{"compound": "GaAlN2", "space_group": "Pmc21", "system": "Sn substituting for Ga, 1 in 8", "method": "PBE+D3(BJ)", "remark": "doubtful: it includes the strain energy of another functional's geometry", "substitution energy [eV]": 3.6}
{"compound": "tetragonal Hf1 O8 Si2 Zr1", "space_group": "I-4m2", "system": "gallium incorporated on the silicon sublattice (site 2 of 2), on 1 of 6 sublattice sites", "method": "LDA", "remark": "doubtful: it includes the strain energy of another functional's geometry", "substitution energy [eV]": 6.2}
{"compound": "cubic Hf3N4", "space_group": "I-43d", "system": "oxygen incorporated on the nitrogen sublattice, on 1 of 16 sublattice sites", "method": "r²SCAN", "remark": "doubtful: it includes the strain energy of another functional's geometry", "substitution energy [eV]": -1.8}
{"compound": "trigonal Mo1 Se1 Te3 W1", "space_group": "P3m1", "system": "bromine incorporated on the selenium sublattice, on 1 of 4 sublattice sites", "method": "GGA-PBEsol", "remark": "doubtful: it includes the strain energy of another functional's geometry", "substitution energy [eV]": 0.9}
{"compound": "AlInGa2S6", "space_group": "R3", "system": "Ge substituting for Ga (site 1 of 2), 1 in 6", "method": "PBE+D3(BJ)", "remark": "doubtful: it includes the strain energy of another functional's geometry", "substitution energy [eV]": 1.2}
{"compound": "hexagonal tantalum niobium nitride (TaNb2N3)", "space_group": "P-6m2", "system": "tungsten incorporated on the tantalum sublattice, on 1 of 4 sublattice sites", "method": "GGA-PBEsol", "substitution energy [eV]": 1.5}
{"compound": "hexagonal Hf1 P1 Sb1 Ti1", "space_group": "P63mc", "system": "chlorine incorporated on the phosphorus sublattice, on 1 of 8 sublattice sites", "method": "GGA-PBE", "substitution energy [eV]": 2.0}
{"compound": "alpha-KHF2", "space_group": "I4/mcm", "system": "rubidium incorporated on the potassium sublattice, on 1 of 8 sublattice sites", "method": "MACE-MPA-0 (machine-learned potential)", "substitution energy [eV]": 0.1}
{"compound": "trigonal Cu2Al3 intermetallic", "space_group": "P-3m1", "system": "platinum incorporated on the copper sublattice, on 1 of 12 sublattice sites", "method": "r²SCAN", "substitution energy [eV]": -2.4}
{"compound": "SiGe", "space_group": "R-3m", "system": "In substituting for Si, 1 in 14", "method": "WC", "remark": "doubtful: it includes the strain energy of another functional's geometry", "substitution energy [eV]": 1.1}
{"compound": "baddeleyite-type TaNO", "system": "fluorine incorporated on the oxygen sublattice, on 1 of 8 sublattice sites", "method": "r²SCAN", "substitution energy [eV]": 0.7}
{"compound": "cubic tantalum niobium carbide (Ta3NbC4)", "space_group": "Pm-3m", "system": "tungsten incorporated on the niobium sublattice, on 1 of 4 sublattice sites", "method": "LDA", "remark": "doubtful: it includes the strain energy of another functional's geometry", "substitution energy [eV]": 1.5}
{"compound": "rhombohedral cadmium tin fluoride (CdSnF6)", "space_group": "R-3", "system": "indium incorporated on the cadmium sublattice, on 1 of 4 sublattice sites", "method": "MACE-MPA-0 (machine-learned potential)", "remark": "doubtful: it relaxed to a cell whose proportions differ from the given one's by over 8%", "substitution energy [eV]": -1.0}
{"compound": "orthorhombic Cd5 Hg2 Se1 Te6", "space_group": "Imm2", "system": "antimony incorporated on the tellurium sublattice (site 1 of 3), on 1 of 12 sublattice sites", "method": "r²SCAN", "substitution energy [eV]": 1.6}
{"compound": "α-SnO", "space_group": "P4/nmm", "system": "Ga substituting for Sn, 1 in 16", "method": "rVV10", "substitution energy [eV]": 0.7}
{"compound": "W2C", "space_group": "P-31m", "system": "N substituting for C (site 1 of 2), 1 in 9", "method": "GGA-PBEsol", "remark": "doubtful: it includes the strain energy of another functional's geometry", "substitution energy [eV]": -0.4}
{"compound": "trigonal scandium indium aluminum nitride (Sc2InAl3N6)", "space_group": "P31m", "system": "germanium incorporated on the nitrogen sublattice (next to 3 Al and 1 In), on 1 of 18 sublattice sites", "method": "GGA-PBE", "remark": "doubtful: it includes the strain energy of another functional's geometry", "substitution energy [eV]": 4.4}
{"compound": "trigonal Cd3 Se2 Te1", "space_group": "P3m1", "system": "arsenic incorporated on the selenium sublattice (site 1 of 2), on 1 of 18 sublattice sites", "method": "GGA-PBEsol", "substitution energy [eV]": 1.8}
{"compound": "Sn2S3Te", "space_group": "Ima2", "system": "Sb substituting for Sn (next to 4 S and 2 Te), 1 in 8", "method": "LDA", "remark": "doubtful: it includes the strain energy of another functional's geometry", "substitution energy [eV]": 0.5}
{"compound": "S", "space_group": "P3121", "system": "Se substituting for S, 1 in 27", "method": "GGA-PBE", "substitution energy [eV]": 0.1}
{"compound": "Zr2InC MAX phase", "space_group": "P63/mmc", "system": "Al substituting for In, 1 in 8", "method": "MACE-MPA-0 (machine-learned potential)", "substitution energy [eV]": 0.3}
{"compound": "monoclinic C2 Ge3 Si5", "space_group": "Cm", "system": "boron incorporated on the carbon sublattice (site 1 of 2), on 1 of 6 sublattice sites", "method": "LDA", "substitution energy [eV]": -1.5}
{"compound": "Fe3Al2Si3", "space_group": "P-1", "system": "Bi substituting for Si (11-fold site), 1 in 12", "method": "GGA-PBEsol", "remark": "doubtful", "substitution energy [eV]": 4.2}
{"compound": "Sc3InN4", "space_group": "R-3m", "system": "C substituting for N (next to 3 In and 3 Sc), 1 in 16", "method": "SevenNet-l3i5 (machine-learned potential)", "substitution energy [eV]": 2.4}
{"compound": "tetragonal lanthanum palladium antimonide (LaPd2Sb2)", "space_group": "P4/nmm", "system": "strontium incorporated on the lanthanum sublattice, on 1 of 6 sublattice sites", "method": "GGA-PBE", "remark": "doubtful: it includes the strain energy of another functional's geometry", "substitution energy [eV]": 0.4}
{"compound": "orthorhombic Al3 As2 P1", "space_group": "Imm2", "system": "tin incorporated on the aluminum sublattice (next to 2 As and 2 P), on 1 of 15 sublattice sites", "method": "MACE-MPA-0 (machine-learned potential)", "substitution energy [eV]": 1.1}
{"compound": "hexagonal magnesium yttrium carbide (MgY2C2)", "space_group": "P-6m2", "system": "gold incorporated on the magnesium sublattice, on 1 of 7 sublattice sites", "method": "MACE-MPA-0 (machine-learned potential)", "substitution energy [eV]": -0.3}
{"compound": "CoCuAl", "space_group": "F-43m", "system": "Ag substituting for Cu, 1 in 8", "method": "GGA-PBEsol", "substitution energy [eV]": 0.8}
{"compound": "trigonal indium gallium aluminum arsenide (In4GaAlAs6)", "space_group": "P3m1", "system": "tin incorporated on the indium sublattice (site 3 of 4), on 1 of 12 sublattice sites", "method": "GGA-PBEsol", "remark": "doubtful: it includes the strain energy of another functional's geometry", "substitution energy [eV]": 0.6}
{"compound": "BaSrTi2O6", "space_group": "I4mm", "system": "P substituting for O (6-fold site), 1 in 24", "method": "GGA-PBEsol", "substitution energy [eV]": 7.6}
{"compound": "tetragonal Bi1 Ga4 Sb3", "space_group": "P-4m2", "system": "zinc incorporated on the gallium sublattice (next to 2 Bi and 2 Sb), on 1 of 16 sublattice sites", "method": "GGA-PBE", "substitution energy [eV]": 0.3}
{"compound": "monoclinic F2 Fe2 O8 S1 Te1", "space_group": "C2", "system": "magnesium incorporated on the iron sublattice, on 1 of 4 sublattice sites", "method": "GGA-PBEsol", "substitution energy [eV]": -2.9}